First-principles data

Calculations on tin on the indium site (Sn_In) in Hf6In2S (space group Fm-3m) (1 in 8) with AM05 (remark: doubtful: it includes the strain energy of another functional's geometry) yield an energy of substitution of -0.1 eV. With GGA-PBEsol, we obtain for Ga2Ru2V3(10-11) surface (space group R-3m) (3.6 Å film) a density of states N(E) averaged over approximately EF ± 0.2 eV of 1.270 states/eV per atom. With LAK, we obtain for sodium on the calcium site (Na_Ca) in AuCaSr2 (space group Cmcm) (1 in 6) a density of states N(E) averaged over approximately EF ± 0.4 eV of 0.840 states/eV per atom. Calculations on RhSiTa(100) surface (space group Pnma) (9.5 Å film) with GGA-PBEsol yield a surface energy σ of 3.3 J m⁻². With r2SCAN+rVV10, we obtain for copper on the nickel site (Cu_Ni) (9-fold site) in MgNiSc (space group P31m) (1 in 9) a density of states N(E) averaged over approximately EF ± 0.4 eV of 0.793 states/eV per atom. Calculations on a neutral vacancy on the fluorine sublattice (V_F) (site 1 of 2) in F6Li2Pt (space group P4_2/mnm) (36-atom cell) with GGA-PBEsol yield a net spin magnetic moment per cell of 1 μB and a max. atomic spin moment ms of 0.470 μB. With GGA-PBEsol, we obtain for TaRu2In (space group P4/mmm) an elastic stiffness coefficient c44 of 104.2 GPa, a Poisson's ratio from the Hill-averaged bulk and shear moduli of 0.317, an isotropic aggregate VP of 5.163 km/s, a vt (polycrystal) of 2.675 km/s and a ΘD (elastic) of 354.9 K. Calculations on Fe3B (space group Pnma) with GGA-PBEsol yield an average volume per atom of 9 Å^3/atom. With vdW-DF2, we obtain for a neutral gallium interstitial (Ga_i) in Al4Ca2Ga3Zn (space group P-4m2) (30-atom cell) a density of states N(E) averaged over approximately EF ± 0.4 eV of 0.290 states/eV per atom. Calculations on chromium on the iron site (Cr_Fe) in FeGeSc (space group P4/nmm) (1 in 8) with r²SCAN (remark: doubtful) yield an energy of substitution of 0.5 eV. With GGA-PBEsol, we obtain for CuFePd2 (space group I4/mmm) a minimum optical phonon frequency ω_min at the Γ point (imaginary modes negative) of 142.6 cm^-1. With GGA-PBEsol, we obtain for Sc4CP2 (space group Pbam) a bulk modulus B0 of 109 GPa. Calculations on AlInTe3 (space group Cc) with N12-SX yield a calculated E_gap of 1.6 eV. Calculations on a neutral Mo vacancy in Nb3Mo (space group Fm-3m) (32-atom cell, Mo-rich) with optB86b-vdW (remark: doubtful: it includes the strain energy of another functional's geometry) yield a formation energy E_f of 3.5 eV. With HSE06, we obtain for Al2As3Ga(100) surface (space group Pmn2_1) (10.0 Å film) a calculated smallest valence-to-conduction band gap at the same k-point of 1.775 eV. With HSE06, we obtain for Zn substituting for Li (site 1 of 2) in Li2BeSiSe4 (space group I-4) (25% Zn) a calculated largest gap near EF of 3.233 eV and a calculated energy of the lowest unoccupied state relative to the highest occupied state of 0.000 eV.